Simulation summary

- Pd3Pt3B2 in Cmcm: r²SCAN imaginary part of the dielectric constant due to interband transitions at 3 eV 13, imaginary part of the dielectric constant due to interband transitions at 5 eV 7.7
- CsKHg2Sb2 in P-3m1: r2SCAN+rVV10 shortest Hg–Sb distance 2.80 angstrom, shortest K–Hg distance 3.66 angstrom, shortest Cs–Sb distance 3.99 angstrom